Formula	Space group	Case	Method	Computed widest band gap in the vicinity of the Fermi level [eV]	Computed E_gap (HOMO-LUMO) [eV]	measured
Sr2Ca2SbBiO	I4mm	-	RS-DDH	1.448	1.448	-
ordered ZnS0.25Se0.5Te0.25	Amm2	Hg_Zn (next to 2 Se and 2 Te), site fraction 1/16	r2SCAN-L	0.718	0.718	-
In2S3	R-3c	-	GW (G₀W₀@r2SCAN)	1.415	1.415	In2S3 (β, I41/amd): band gap = 2.0 eV
Li3AlGa2O6	C2/m	Ga_Li (q = 0) (site 2 of 2), 36-atom supercell	LDA	2.955	1.596	-